Relaxed structures from a DFT study of these cases:
- H2O adsorbed on a full inhibitor layer of (dimethylamino)trimethylsilane (bound by SiMe3(NMe2) → SiC5H14N* + ½ H2; 2.0 per nm²) on bare Co(0001)
- the reaction C5H14NSi* + H2O → SiMe3(NMe2) + OH* at a full inhibitor layer of (dimethylamino)trimethylsilane (bound by SiMe3(NMe2) → SiC5H14N* + ½ H2; 2.0 per nm²) on bare Co(0001)

They can include metastable forms and reference structures, such as a clean host or a free molecule. Learned potentials proposed many of the starting structures, and made any amorphous part.

A slab (C10Co112H29N2OSi2, net moment 200.6 μB), relaxed in r2SCAN+rVV10 with the first 56 atoms held:
156
Lattice="13.0347 0 0 -6.5174 11.2884 0 0 0 27.5" pbc="T T F"
Co 3.724 0.537 6
Co 10.242 0.537 6
Co -0.466 1.344 6
Co 6.052 1.344 6
Co 1.862 2.15 6
Co 8.38 2.15 6
Co 4.19 2.957 6
Co 10.707 2.957 6
Co 0 3.763 6
Co 6.517 3.763 6
Co 2.328 4.569 6
Co 8.845 4.569 6
Co -1.862 5.375 6
Co 4.655 5.375 6
Co 0.465 6.182 6
Co 6.983 6.182 6
Co -3.724 6.988 6
Co 2.793 6.988 6
Co -1.397 7.794 6
Co 5.121 7.794 6
Co 0.931 8.601 6
Co 7.448 8.601 6
Co -3.259 9.407 6
Co 3.259 9.407 6
Co -0.931 10.213 6
Co 5.586 10.213 6
Co -5.121 11.02 6
Co 1.397 11.02 6
Co 5.121 0.269 8.001
Co 11.638 0.269 8.001
Co 0.931 1.075 8.001
Co 7.448 1.075 8.001
Co 3.259 1.881 8.001
Co 9.776 1.881 8.001
Co -0.931 2.688 8.001
Co 5.586 2.688 8.001
Co 1.397 3.494 8.001
Co 7.914 3.494 8.001
Co 3.724 4.3 8.001
Co 10.242 4.3 8.001
Co -0.465 5.107 8.001
Co 6.052 5.107 8.001
Co 1.862 5.913 8.001
Co 8.38 5.913 8.001
Co -2.328 6.719 8.001
Co 4.19 6.719 8.001
Co 0 7.526 8.001
Co 6.517 7.526 8.001
Co -4.19 8.332 8.001
Co 2.328 8.332 8.001
Co -1.862 9.138 8.001
Co 4.655 9.138 8.001
Co 0.466 9.945 8.001
Co 6.983 9.945 8.001
Co -3.724 10.751 8.001
Co 2.793 10.751 8.001
Co -0.456 1.354 10.034
Co 1.878 2.155 10.046
Co 8.38 2.153 10.04
Co 2.354 4.577 10.049
Co -1.399 7.8 10.05
Co 0.938 8.605 10.034
Co 7.457 8.606 10.049
Co 1.417 11.017 10.048
Co 3.751 0.544 10.106
Co 10.254 0.544 10.052
Co 6.043 1.322 10.086
Co 4.191 2.967 10.071
Co 10.707 2.972 10.068
Co -0.005 3.795 10.084
Co 6.524 3.776 10.054
Co 8.868 4.577 10.058
Co -1.843 5.38 10.113
Co 4.669 5.384 10.101
Co 0.449 6.165 10.083
Co 6.985 6.184 10.063
Co -3.706 6.996 10.052
Co 2.809 6.99 10.058
Co 5.126 7.791 10.071
Co -3.256 9.429 10.063
Co 3.274 9.414 10.053
Co -0.931 10.244 10.091
Co 5.601 10.218 10.051
Co -5.099 11.025 10.059
Co 0.91 1.077 11.942
Co 5.628 2.682 11.937
Co 1.405 3.497 11.946
Co 1.846 5.925 11.941
Co 0.026 7.567 11.944
Co 11.639 0.258 11.967
Co 7.483 1.075 11.958
Co 3.249 1.894 12.024
Co 9.78 1.881 11.965
Co -0.925 2.661 11.959
Co 7.941 3.495 11.962
Co 3.695 4.271 12.038
Co 10.243 4.301 12.047
Co 8.368 5.927 11.952
Co -2.33 6.724 12.032
Co 6.549 7.568 11.971
Co -4.175 8.341 11.96
Co 2.345 8.342 11.963
Co -1.849 9.123 11.954
Co 4.664 9.149 11.98
Co 0.481 9.96 11.969
Co 6.99 9.957 11.977
Co -3.722 10.756 12.04
Co 2.811 10.753 11.979
Co 6.12 5.105 12.064
Co 4.18 6.783 12.068
Co -0.438 5.091 12.245
Co 5.148 0.262 12.263
O 4.659 5.372 13.402
C 3.588 0.67 13.76
C -1.973 5.458 13.783
H 3.124 1.631 14.066
H 5.292 2.623 14.061
H -2.638 4.646 14.132
H -2.425 6.4 14.143
H -0.299 7.385 14.121
H -3.605 11.163 14.12
H -0.736 1.9 14.224
N 4.938 0.549 14.335
N -0.603 5.299 14.309
H -2.47 8.705 14.341
H 4.667 5.467 14.357
H 0.739 9.512 14.511
H 1.993 3.729 14.628
C 5.458 1.839 14.816
C -0.041 6.565 14.809
H 1.046 6.502 14.86
H 6.532 1.77 14.995
H 10.807 2.499 14.958
C -1.15 2.403 15.108
C -2.473 9.144 15.346
C 0.509 10.035 15.446
Si -0.3 3.999 15.515
H 1.181 10.896 15.499
C 1.549 3.788 15.629
H -3.5 9.45 15.561
Si -1.273 10.549 15.554
H 4.943 2.164 15.729
H -0.449 6.828 15.792
H -0.994 1.724 15.954
H -2.212 8.357 16.059
H 1.788 2.861 16.159
H 2.028 4.611 16.164
H 0.759 9.369 16.278
H -2.032 4.929 17.04
C -0.997 4.593 17.153
H 3.937 0.461 17.309
C -1.596 11.277 17.253
H 5.669 0.724 17.554
H -0.424 5.408 17.598
H -1.001 3.767 17.868
H -1.582 10.471 17.992
